Simulation summary

With the study of adsorption in HSE06+D4 (starting from r2SCAN's structures), we obtain for a (001) slab of ordered Hf0.8Zr0.2N (I4/m) an adsorption energy of H by HSE06+D4 of -0.66 eV. Calculations on a (001) slab of Ta5GaB2 (I4/mcm) with the study of adsorption in HSE06+D4 (starting from r2SCAN's structures) yield an adsorption energy of H by HSE06+D4 of -1.42 eV, an adsorption energy of OH by HSE06+D4 of -2.62 eV and an adsorption energy of H less that of OH by HSE06+D4 of 1.20 eV. With the study of adsorption in HSE06+D4 (starting from r2SCAN's structures), we obtain for a (131) slab of MgHf5N6 (C2/m) an adsorption energy of H by HSE06+D4 of -0.68 eV. Calculations on a (31-1) slab of Hf4BN2 (C2/m) with the study of adsorption in HSE06+D4 (starting from r2SCAN's structures) yield an adsorption energy of H by HSE06+D4 of -0.99 eV. Calculations on the (110) surface of Zr4Os2N (Fd-3m) with the study of adsorption in HSE06+D4 (starting from r2SCAN's structures) (remark: on one of two sides that nearly tie) yield an adsorption energy of H by HSE06+D4 of -1.22 eV. Calculations on the (130) surface of W3NiB3 (Cmcm) with the study of adsorption in HSE06+D4 (starting from r2SCAN's structures) yield an adsorption energy of H by HSE06+D4 of -1.09 eV. With the study of adsorption in HSE06+D4 (starting from r2SCAN's structures), we obtain for a (001) slab of TaNi5Zn2 (I4/mmm) an adsorption energy of H by HSE06+D4 of -0.69 eV, an adsorption energy of CO by HSE06+D4 of -1.89 eV and an adsorption energy of H less that of CO by HSE06+D4 of 1.21 eV. With the study of adsorption in HSE06+D4 (starting from r2SCAN's structures), we obtain for the (10-11) surface of RbMo6Se7 (R-3) (remark: at this coverage) an adsorption energy of H by HSE06+D4 of -0.05 eV, an adsorption energy of OH by HSE06+D4 of 0.24 eV and an adsorption energy of H less that of OH by HSE06+D4 of -0.28 eV. With the study of adsorption in HSE06+D4 (starting from r2SCAN+rVV10's structures), we obtain for the (011) surface of HfSbTe (Immm) an adsorption energy of H by HSE06+D4 of 0.48 eV. Calculations on a (001) slab of HoPd6Cu6 (Immm) with the study of adsorption in HSE06+D4 (starting from r2SCAN's structures) yield an adsorption energy of H by HSE06+D4 of -0.81 eV, an adsorption energy of CO by HSE06+D4 of -1.58 eV and an adsorption energy of H less that of CO by HSE06+D4 of 0.78 eV. With the study of adsorption in HSE06+D4 (starting from r2SCAN's structures), we obtain for a (10-14) slab of NaZn4As3 (R-3m) (remark: at this coverage) an adsorption energy of H by HSE06+D4 of 0.86 eV. With the study of adsorption in HSE06+D4 (starting from r2SCAN's structures), we obtain for a (11-21) slab of SmPdIn (P-62m) (remark: on one of two sides that nearly tie) an adsorption energy of H by HSE06+D4 of -0.70 eV, an adsorption energy of S by HSE06+D4 of -2.62 eV and an adsorption energy of H less that of S by HSE06+D4 of 1.92 eV. With the study of adsorption in HSE06+D4 (starting from r2SCAN's structures), we obtain for a (0001) slab of Pb5Nb3O12F (P6_3/m) an adsorption energy of H by HSE06+D4 of 0.62 eV. Calculations on a (20-1) slab of RbZr5S8 (C2/m) with the study of adsorption in HSE06+D4 (starting from r2SCAN's structures) yield an adsorption energy of H by HSE06+D4 of 0.18 eV. Calculations on a (110) slab of Gd2Ru2O7 (Fd-3m) with the study of adsorption in HSE06+D4 (starting from r2SCAN's structures) yield an adsorption energy of H by HSE06+D4 of -1.38 eV. With the study of adsorption in HSE06+D4 (starting from r2SCAN's structures), we obtain for a (010) slab of Ca2CeO4 (Pbam) an adsorption energy of H by HSE06+D4 of -0.21 eV. With the study of adsorption in HSE06+D4 (starting from r2SCAN+rVV10's structures), we obtain for a (010) slab of CsLaZnTe3 (Cmcm) an adsorption energy of H by HSE06+D4 of 1.54 eV. With the study of adsorption in HSE06+D4 (starting from r2SCAN's structures), we obtain for the (110) surface of Zr2TcRu (Fm-3m) an adsorption energy of H by HSE06+D4 of -1.41 eV. With the study of adsorption in HSE06+D4 (starting from r2SCAN's structures), we obtain for a (201) slab of Mo3B2 (P4/mbm) an adsorption energy of H by HSE06+D4 of -1.01 eV. With the study of adsorption in HSE06+D4 (starting from r2SCAN's structures), we obtain for the (110) surface of LiRh2Bi (Fm-3m) an adsorption energy of H by HSE06+D4 of -1.08 eV, an adsorption energy of CO by HSE06+D4 of -2.58 eV and an adsorption energy of H less that of CO by HSE06+D4 of 1.50 eV. Calculations on the (001) surface of AgZn2InTe4 (I-42m) with the study of adsorption in HSE06+D4 (starting from r2SCAN+rVV10's structures) yield an adsorption energy of H by HSE06+D4 of 1.39 eV. Calculations on a (001) slab of Nb5In2 (I4/mmm) with the study of adsorption in HSE06+D4 (starting from r2SCAN's structures) yield an adsorption energy of H by HSE06+D4 of -0.90 eV, an adsorption energy of N by HSE06+D4 of -2.57 eV and an adsorption energy of H less that of N by HSE06+D4 of 1.67 eV. With the study of adsorption in HSE06+D4 (starting from r2SCAN's structures), we obtain for a (001) slab of ZrS (P4/nmm) (slab: large) an adsorption energy of H by HSE06+D4 of 0.09 eV. With the study of adsorption in HSE06+D4 (starting from r2SCAN's structures), we obtain for the (110) surface of Cd2V2O7 (C2/m) an adsorption energy of H by HSE06+D4 of -0.35 eV.